{"compound": "adsorbed CH3CH2OH on Rh(111) (cyclopentadienyl precoverage 1.9 nm⁻²)", "system": "lateral cell area: 1.57 nm²", "method": "optB88-vdW//rev-vdW-DF2", "remark": "the same calculation in rev-vdW-DF2 missed its lab check on clean surfaces", "E_ads (negative if bound) [eV]": -0.72}
{"compound": "AlCl3 adsorbed on Ir(111) precovered with 4.8 AlCl per nm²", "system": "1.03 nm² cell", "method": "RPBE//rev-vdW-DF2", "remark": "the same calculation in rev-vdW-DF2 missed its lab check on clean surfaces; an adsorbed state may be short-lived", "E_ads (negative if bound) [eV]": -0.54, "change in adsorption energy relative to the clean surface (positive = weaker binding) [eV]": 0.29}
{"compound": "AlMe2(OiPr) adsorbed on hydroxylated monoclinic HfO2(001), with 7.6 bridging OH per nm²", "system": "non-dissociative adsorption, θ = 0.95 nm⁻²", "method": "r²SCAN+rVV10", "remark": "not checked against measurements; counts from the monomer, though the vapour can be largely dimers", "adsorption energy E_ads (negative = exothermic) [eV]": -2.84}
{"compound": "AlH(CH3)2 on Al/Ni-terminated NiAl(110) with preadsorbed acac (2.4 nm⁻²)", "system": "1.64 nm² cell, acac: acetylacetonate", "method": "rev-vdW-DF2", "remark": "this method missed its lab check on clean surfaces; an adsorbed state may be short-lived", "E_ads (negative if bound) [eV]": -1.60}
{"compound": "Co(CO)3(NO) on Si-terminated CoSi2(111) with 8.1 Cl atoms per nm² preadsorbed", "system": "lateral cell area: 1.12 nm²", "method": "rev-vdW-DF2", "remark": "this method missed its lab check on clean surfaces; the surface itself rearranges", "E_ads (negative if bound) [eV]": -0.29, "change in adsorption energy relative to the clean surface (positive = weaker binding) [eV]": 0.10}
{"compound": "O2(ads) on Ru(10-15) at a preadsorbed DMBD coverage of 1.2 nm⁻²", "system": "1.69 nm² cell, dmbd: 2,3-dimethylbutadiene", "method": "rev-vdW-DF2", "remark": "this method missed its lab check on clean surfaces; an adsorbed state may be short-lived; it may split as it lands", "E_ads (negative if bound) [eV]": -2.91}
{"compound": "CH3 on Co/Si-terminated CoSi(100) with preadsorbed acac (2.6 nm⁻²)", "system": "1.56 nm² cell, acac: acetylacetonate", "method": "RPBE//rev-vdW-DF2", "remark": "the same calculation in rev-vdW-DF2 missed its lab check on clean surfaces", "E_ads (negative if bound) [eV]": -0.85}
{"compound": "CF2 adsorbed on hydroxylated α-Al2O3(1-102), with 4.1 terminal OH and 4.1 bridging OH per nm²", "system": "coverage 0.82 per nm², intact", "method": "r²SCAN+rVV10", "remark": "not checked against measurements; at best metastable, as a reacted form is lower in r2SCAN+rVV10", "adsorption energy E_ads (negative = exothermic) [eV]": -1.76}
{"compound": "EtOH adsorbed on Ge(111), with one Cl on each top Ge atom", "system": "non-dissociative adsorption, θ = 0.80 nm⁻²", "method": "rev-vdW-DF2//r²SCAN+rVV10", "remark": "not checked against measurements", "adsorption energy E_ads (negative = exothermic) [eV]": -0.22}
{"compound": "MoH2(EtCp)2 adsorbed on Mo(110) precovered with 9.1 NH per nm²", "system": "lateral cell area: 1.75 nm²", "method": "r²SCAN+rVV10//rev-vdW-DF2", "remark": "the same calculation in rev-vdW-DF2 missed its lab check on clean surfaces; the layer rearranges into a higher form than its reference, and a lower one may exist; an adsorbate's ring lies on the surface, and has nearly left its metal; the layer has a lower arrangement that the search missed", "E_ads (negative if bound) [eV]": -2.82}
{"compound": "MoCl5 adsorbed on H-terminated Si(110), with one H on each top Si atom", "system": "non-dissociative adsorption, θ = 0.80 nm⁻²", "method": "rev-vdW-DF2//r²SCAN+rVV10", "remark": "not checked against measurements; the gap nearly closes, so it's sensitive to the cell and method", "adsorption energy E_ads (negative = exothermic) [eV]": -0.53}
{"compound": "chd adsorbed on Al/Ru-terminated RuAl(110)", "system": "chd: 1,3-cyclohexadiene", "method": "rev-vdW-DF2", "remark": "this method missed its lab check", "E_ads (negative if bound) [eV]": -2.12, "formation energy w.r.t. CH4(g) + H2(g) [eV]": 4.43}
{"compound": "GaMe3 adsorbed on GaAs(110), with one OH on each top Ga and one H on each top As", "system": "coverage 0.74 per nm², intact", "method": "HSE06-D3//r²SCAN+rVV10", "remark": "not checked against measurements; the surface is metastable, as it has a lower form; at best metastable, as a reacted form is lower in r2SCAN+rVV10", "adsorption energy E_ads (negative = exothermic) [eV]": -1.10}
{"compound": "InMe3 adsorbed on α-cristobalite SiO2(101) with 4.9 OCH3 per nm²", "system": "coverage 0.61 per nm², intact", "method": "RPBE-D3//r²SCAN+rVV10", "remark": "not checked against measurements; at best metastable, as a reacted form is lower in r2SCAN+rVV10", "adsorption energy E_ads (negative = exothermic) [eV]": -0.51}
{"compound": "N2 on the fluorinated (111) surface of bixbyite Y2O3 carrying 3.1 bridging F atoms per nm²", "system": "non-dissociative adsorption, θ = 0.52 nm⁻²", "method": "ωB97M-V//r²SCAN+rVV10", "remark": "not checked against measurements", "adsorption energy E_ads (negative = exothermic) [eV]": -0.29}
{"compound": "CH3CHNCH3 adsorbed on the NiSi (010) facet terminated by nickel and silicon (b axis shortest, c axis longest)", "method": "rev-vdW-DF2", "remark": "this method missed its lab check", "E_ads (negative if bound) [eV]": -2.23, "formation energy w.r.t. CH4(g) + NH3(g) + H2(g) [eV]": 1.23}
{"compound": "HNMe2 adsorbed on fluorinated MgO(111), with 13.1 bridging F per nm²", "system": "non-dissociative adsorption, θ = 1.09 nm⁻²", "method": "rev-vdW-DF2//r²SCAN+rVV10", "remark": "not checked against measurements", "adsorption energy E_ads (negative = exothermic) [eV]": -0.25}
{"compound": "WF6 adsorbed on GaN(0001), with three Cl for every four top Ga atoms", "system": "coverage 0.95 per nm², intact", "method": "r²SCAN+rVV10", "remark": "not checked against measurements; the slab has an unscreened polarization field", "adsorption energy E_ads (negative = exothermic) [eV]": -0.26}
{"compound": "adsorbed I on CH2CHCH2-precovered (2.5 nm⁻²) Si-terminated IrSi(011) (cell axes ordered b < a < c)", "system": "lateral cell area: 1.57 nm²", "method": "optB88-vdW//rev-vdW-DF2", "remark": "the same calculation in rev-vdW-DF2 missed its lab check on clean surfaces", "E_ads (negative if bound) [eV]": -2.45, "change in adsorption energy relative to the clean surface (positive = weaker binding) [eV]": 0.11}
{"compound": "Cl2/wz-ZnO(10-10) (clean)", "system": "non-dissociative adsorption, θ = 0.75 nm⁻²", "method": "r²SCAN+rVV10", "remark": "not checked against measurements; at best metastable, as a reacted form is lower in r2SCAN+rVV10", "adsorption energy E_ads (negative = exothermic) [eV]": -0.86}